DFT results

At the r²SCAN level, intermetallic PdIn5 (space group Pmma) shows an ε_2 at 3 eV excluding the intraband (Drude) term of 8.2 and an ε_2 at 5 eV excluding the intraband (Drude) term of 3.4. At the r²SCAN+rVV10 level, La3CSb (space group Pm-3m) shows an ε_2 at 3 eV excluding the intraband (Drude) term of 9.2 and an ε_2 at 5 eV excluding the intraband (Drude) term of 9.2. At the r²SCAN level, intermetallic Mg2PdIn2 (space group I41/amd) shows an ε_2 at 0.5 eV excluding the intraband (Drude) term of 76, an ε_2 at 0.75 eV excluding the intraband (Drude) term of 49, an ε_2 at 1 eV excluding the intraband (Drude) term of 36, an ε_2 at 1.25 eV excluding the intraband (Drude) term of 26, an ε_2 at 1.5 eV excluding the intraband (Drude) term of 19 and an ε_2 at 2 eV excluding the intraband (Drude) term of 14. At the r²SCAN level, Ca5Au2Zn (space group I4/mcm) shows an ε_2 at 3 eV excluding the intraband (Drude) term of 1.5 and an ε_2 at 5 eV excluding the intraband (Drude) term of 3.9. According to r²SCAN, Ca3Cu4Ge4 (calcium copper germanide) (space group Immm) has an ε_2 at 0.5 eV excluding the intraband (Drude) term of 53, an ε_2 at 0.75 eV excluding the intraband (Drude) term of 33, an ε_2 at 1 eV excluding the intraband (Drude) term of 26, an ε_2 at 1.25 eV excluding the intraband (Drude) term of 18, an ε_2 at 1.5 eV excluding the intraband (Drude) term of 12 and an ε_2 at 2 eV excluding the intraband (Drude) term of 8.8. At the r²SCAN level, Sr2ZnGa3Ge4 (space group P-4m2) shows an ε_2 at 3 eV excluding the intraband (Drude) term of 20 and an ε_2 at 5 eV excluding the intraband (Drude) term of 6.3. At the r²SCAN level, CsCl-type LaZn (space group Pm-3m) shows an ε_2 at 0.5 eV excluding the intraband (Drude) term of 29, an ε_2 at 0.75 eV excluding the intraband (Drude) term of 23, an ε_2 at 1 eV excluding the intraband (Drude) term of 28, an ε_2 at 1.25 eV excluding the intraband (Drude) term of 34, an ε_2 at 1.5 eV excluding the intraband (Drude) term of 31 and an ε_2 at 2 eV excluding the intraband (Drude) term of 21. According to r²SCAN, NiIr4 (space group R-3m) has an ε_2 at 0.5 eV excluding the intraband (Drude) term of 177, an ε_2 at 0.75 eV excluding the intraband (Drude) term of 98, an ε_2 at 1 eV excluding the intraband (Drude) term of 62, an ε_2 at 1.25 eV excluding the intraband (Drude) term of 45, an ε_2 at 1.5 eV excluding the intraband (Drude) term of 39 and an ε_2 at 2 eV excluding the intraband (Drude) term of 31. At the r²SCAN+rVV10 level, AgAuSn2Te4 (space group P2/m) shows an ε_2 at 3 eV excluding the intraband (Drude) term of 23 and an ε_2 at 5 eV excluding the intraband (Drude) term of 3.2. According to r²SCAN, RhPdAuSn (space group Pmmm) has an ε_2 at 0.5 eV excluding the intraband (Drude) term of 76, an ε_2 at 0.75 eV excluding the intraband (Drude) term of 74, an ε_2 at 1 eV excluding the intraband (Drude) term of 43, an ε_2 at 1.25 eV excluding the intraband (Drude) term of 38, an ε_2 at 1.5 eV excluding the intraband (Drude) term of 31 and an ε_2 at 2 eV excluding the intraband (Drude) term of 20. According to r²SCAN, intermetallic LaMg11Rh (space group C2/m) has an ε_2 at 3 eV excluding the intraband (Drude) term of 11 and an ε_2 at 5 eV excluding the intraband (Drude) term of 2.4. According to r²SCAN, intermetallic HfZr12Al3 (space group P4/mmm) has an ε_2 at 3 eV excluding the intraband (Drude) term of 15 and an ε_2 at 5 eV excluding the intraband (Drude) term of 7.1.